Computed values

PBE gives K3RbSeTe4 (space group Imm2) (biaxial ε∥ = -1.5%, (001) plane) a relative change in the (001) interplanar spacing of 0.798 %.
rSCAN predicts that Al3PAs2 (space group Cmc21) (+3% uniaxial strain along [010], other dimensions held) has an electron band mass of 0.32 mₑ.
WC gives CuAlTe2 (space group R-3m) an average DOS within approximately ±0.2 eV of the Fermi level of 0.472 states/eV per atom and a mean Fermi speed of 5.593 10⁵ m/s.
PBEsol gives AgPtCu6 (space group P-6m2) a V/N of 12.5 Å^3/atom.
PBEsol gives ordered Cd0.5Zn0.5O (space group Pmc2_1) (remark: doubtful: it includes the strain energy of another functional's geometry) a ΔHf of -1.21 eV/atom.
PET-MAD-S 1.6 (machine-learned potential) gives Au2CuAl (space group I-4m2) a polycrystalline shear modulus in the Voigt-Reuss-Hill approximation of 22.50 GPa, a Hill Young's modulus EH of 64.02 GPa, an elastic constant C11 of 160.9 GPa, an elastic constant C12 of 150.8 GPa, an elastic constant C13 of 107.3 GPa and an elastic constant C33 of 190.1 GPa.
SevenNet-0 (machine-learned potential) gives Sn3GeSi2N8 (space group Pm) (biaxial ε∥ = +1.5%, (001) plane) a strain energy per atom of 3.320 meV per atom and an average in-plane stress (tensile positive) of 2.555 GPa.
PBEsol predicts that AuCdSi8 (space group Cmmm) has a V/N of 18.0 Å^3/atom.
PBE predicts that NdFe4Ni4Al4 (space group I4/mmm) has a cell length a of 8.466 angstrom and a c of 4.960 angstrom.
r2SCAN predicts that Au3Bi (space group Pmmn) has a V/N of 21.0 Å^3/atom.
r2SCAN predicts that Na3As-type Rb3Sb has a theoretical density of 3.176 g/cm³, a mean nearest-neighbor separation of 3.713 angstrom, a cell length a of 6.370 angstrom, a c of 11.25 angstrom and an average first-shell bond length around the Rb site of 4.037 angstrom. Experiment gives it a = 6.28 Å (Na3As type). Experiment gives Rb3Sb (cubic) a density of 3.64 g/cm³ (X-ray density).
BLYP gives Ti2NbVN4 (space group R3m) (-3% biaxial strain in the (10-10) plane) an average DOS within approximately ±0.2 eV of the Fermi level of 0.511 states/eV per atom.
PET-OMAD-S (machine-learned potential) predicts that a 2D sheet of ordered InSe0.5S0.5 has a ΔHf of -0.49 eV/atom.
PET-MAD-S 1.6 (machine-learned potential) predicts that In4P2NSb (space group Cm) has a polycrystalline shear modulus in the Voigt-Reuss-Hill approximation of 30.03 GPa, a Hill Young's modulus EH of 78.54 GPa, a Poisson's ratio from the Hill-averaged bulk and shear moduli of 0.308, a Vickers hardness HV from an empirical formula of 4.535 GPa, a longitudinal wave velocity of the polycrystalline aggregate of 4.412 km s⁻¹ and a vt (polycrystal) of 2.325 km s⁻¹.
PBEsol gives monoclinic NaOH (space group P21/m) (+2.25% biaxial strain in the (010) plane) a cell length a of 3.483 angstrom, a lattice parameter b of 3.347 angstrom, a theoretical density of 2.060 g/cm³, a mean nearest-neighbor separation of 1.422 angstrom, a d_min(H–first shell) of 0.978 angstrom and a d_max from H to its first coordination shell of 0.978 angstrom. As measured, unstrained NaOH (Cmcm) has a density of 2.03 g/cm³.
r2SCAN+D3(BJ) gives InBSb2 (space group R3m) a V/N of 25.8 Å^3/atom.